First-principles data

Within r²SCAN on HSE06 geometries, Al on Hf's site next to Ta on Hf's site in monoclinic HfO2 (space group P21/c) (charge -1, spin 1/2, about C1 symmetry, nucleus: O with 1 Ta at 2.03 Å and 2 Hf at 2.08 to 2.09 Å, 2.03 Å from the atom with the most spin) is found to have an electric quadrupole interaction constant eQV_zz/h of O-17 of 2.49 MHz and a site spin magnetisation (Voronoi-cell integration) of 0.046 electrons. Within HSE06-D3(BJ)//r²SCAN+rVV10 with a ωB97M-V cluster correction, the reaction O-H* + ZrCp(NMe2)3 → O-Zr(NMe2)3* + CpH (first ligand exchange) on (101) face of α-cristobalite (SiO₂) bearing 4.9 single silanols (≡Si–OH) per square nanometre (calculated in a cell of 1.63 square nanometers) (remark: r2SCAN+rVV10 missed its lab check on barriers; a barrierless path may exist; a higher saddle may lie on the way; other bonds change too) is found to have an E(TS) − E(adsorbed products) of 1.44 eV.